Calculated properties

| compound | space group | case | method | remark | result |
|---|---|---|---|---|---|
| ZrSeS | P3m1 | at 600 K | r2SCAN+rVV10 | - | κ<sub>ph</sub> ∥ a 5.8 W/(m K); lattice thermal conductivity along the b axis 5.8 W/(m K); c-axis lattice thermal conductivity 1.4 W/(m K) |
| Zr<sub>2</sub>Al<sub>4</sub>C<sub>5</sub> | #166 | - | r2SCAN | - | pressure shift rate of the highest-frequency vibrational mode 5.4 cm-1/GPa; γ<sub>i</sub> of the highest-frequency mode 1.29; lowest mode Grüneisen parameter γ<sub>i</sub>, excluding modes below 50 cm-1 0.73; elastic bulk modulus 193 GPa |
| Cu2ZnTiS4 | I-42m | electrons as charge carriers | HSE06 + SOC | - | maximum PF/τ at 300 K 7.7 ×10¹⁰ W/(m K² s); maximum PF/τ at 600 K 21 ×10¹⁰ W/(m K² s); maximum PF/τ at 900 K 33 ×10¹⁰ W/(m K² s) |
| BaBi<sub>4</sub>O<sub>6</sub>Br<sub>2</sub> | #139 | mobile electrons | r2SCAN + SOC | The undoped crystal's own electrons and holes change the coefficient by 10 μV/K or more up to 10²⁰ per cm³ at 300 K, up to 10²⁰ at 600 K and up to 10²⁰ at 900 K, and the second set's often at heavier doping and lower temperature too. Those values hang on the overlap, and on giving electrons and holes the same relaxation time. r2SCAN can close a real gap. HSE06 gives these bands a gap of 0.05 eV | S at carrier concentration 1e+18 cm⁻³ and T = 600 K -9 μV K⁻¹; S at carrier concentration 1e+19 cm⁻³ and T = 600 K -9 μV K⁻¹; S at carrier concentration 1e+20 cm⁻³ and T = 600 K -12 μV K⁻¹; S at carrier concentration 1e+21 cm⁻³ and T = 600 K -23 μV K⁻¹ |
| ZnMnIn<sub>4</sub>S<sub>8</sub> | #8 | - | r2SCAN+rVV10 and PBEsol+U | - | C<sub>46</sub> 2.4 GPa |
| Ca<sub>2</sub>AgScTe<sub>4</sub> | #10 | - | r2SCAN + SOC | The undoped crystal's own electrons and holes change the coefficient by 10 μV/K or more up to 10¹⁹ per cm³ at 600 K and up to 10²⁰ at 900 K, and the second set's often at heavier doping and lower temperature too. Those values, of which some even have their sign reversed, hang on the gap, and on giving electrons and holes the same relaxation time. r2SCAN usually makes a gap too narrow. HSE06 gives these bands a gap of 0.77 eV | Seebeck coefficient along the maximum-conductivity direction at zero doping and T = 300 K 53 μV K⁻¹; Seebeck coefficient along the maximum-conductivity direction at zero doping and T = 600 K 7 μV K⁻¹; Seebeck coefficient along the maximum-conductivity direction at zero doping and T = 900 K -31 μV K⁻¹; undoped Seebeck coefficient along the second-best conducting direction at 300 K -246 μV K⁻¹; undoped Seebeck coefficient along the second-best conducting direction at 600 K -162 μV K⁻¹; undoped Seebeck coefficient along the second-best conducting direction at 900 K -116 μV K⁻¹ |
| Hf<sub>2</sub>Ru<sub>3</sub>Sb<sub>2</sub> | #160 | mobile electrons | r2SCAN + SOC | The undoped crystal's own electrons and holes change the coefficient by 10 μV/K or more up to 10¹⁹ per cm³ at 600 K and up to 10²⁰ at 900 K, and the second set's often at heavier doping and lower temperature too. Those values, of which some even have their sign reversed, hang on the gap, and on giving electrons and holes the same relaxation time. HSE06 gives these bands a gap of 1.05 eV | S at carrier concentration 1e+18 cm⁻³ and T = 900 K 328 μV K⁻¹; S at carrier concentration 1e+19 cm⁻³ and T = 900 K 217 μV K⁻¹; S at carrier concentration 1e+20 cm⁻³ and T = 900 K -419 μV K⁻¹; S at carrier concentration 1e+21 cm⁻³ and T = 900 K -298 μV K⁻¹ |
| CrSbSe4 | C2/m | at 300 K | r2SCAN+rVV10 | metallic, and in good metals electrons carry most of the heat; the lattice part leaves out scattering by electrons, so may be too high | intragrain lattice thermal conductivity along a for a grain size of 100 nm 1.0 W/(m K); lattice thermal conductivity along the b axis within a single 100 nm grain 9.9 W/(m K); c-axis κ<sub>ph</sub> within one 100 nm crystallite 7.7 W/(m K) |
| Hf<sub>3</sub>O<sub>3</sub>N<sub>2</sub> | #36 | hole carriers | r2SCAN + SOC | - | S at carrier concentration 1e+18 cm⁻³ and T = 600 K 775 μV K⁻¹; S at carrier concentration 1e+19 cm⁻³ and T = 600 K 577 μV K⁻¹; S at carrier concentration 1e+20 cm⁻³ and T = 600 K 379 μV K⁻¹; S at carrier concentration 1e+21 cm⁻³ and T = 600 K 183 μV K⁻¹ |
| Mg<sub>2</sub>SeS | #122 | T = 600 K | r2SCAN | - | lattice thermal conductivity (k<sub>L</sub>) 6.4 W/(m K); isotopically pure lattice thermal conductivity 6.5 W/(m K); lattice thermal conductivity at a grain size of 100 nm 4.1 W/(m K); thermal diffusivity due to phonons 3.9 mm²/s; isochoric volumetric heat capacity 1.65 MJ/(m³ K); specific-heat-weighted anharmonic phonon linewidth in percent of frequency 1.9 |
| CdZn<sub>3</sub>Se<sub>4</sub> | #38 | - | r2SCAN and r2SCAN+rVV10 | - | total (electronic + ionic) dielectric constant 9.6 |
| perovskite YGaO<sub>3</sub> | #62 | T = 600 K | r2SCAN | - | lattice thermal conductivity (k<sub>L</sub>) 3.8 W/(m K); isotopically pure lattice thermal conductivity 3.8 W/(m K); lattice thermal conductivity at a grain size of 100 nm 3.1 W/(m K); thermal diffusivity due to phonons 1.1 mm²/s; isochoric volumetric heat capacity 3.53 MJ/(m³ K); specific-heat-weighted anharmonic phonon linewidth in percent of frequency 5.2 |